formula & case & theory & remark & result \\
\hline
an O vacancy with added N near the interface of amorphous HfO2 on amorphous In3GaZn2O8 & 0.1 Å into the amorphous HfO2 from interface 1 & HISS & one site in one model; a metastable level in HSE06; the same calculation in HSE06 missed its lab check & +2/+1 CTL referenced to the VBM of amorphous In₃GaZn₂O₈ 1.60 eV; +1/0 CTL referenced to the VBM of amorphous In₃GaZn₂O₈ 2.47 eV; 0/-1 CTL referenced to the VBM of amorphous In₃GaZn₂O₈ 2.19 eV \\
an O vacancy with added H near the interface of amorphous Al2O3 on amorphous In3GaZn2O8 & 1.3 Å into the amorphous Al2O3 from interface 1 & r²SCAN & one site in one model; one charge is only metastable; the passivant doesn't stay bonded at the defect; includes a wider rearrangement of the stack; its depth differs with its charge; the same calculation in HSE06 missed its lab check & +3/+1 CTL referenced to the VBM of amorphous In₃GaZn₂O₈ 2.00 eV \\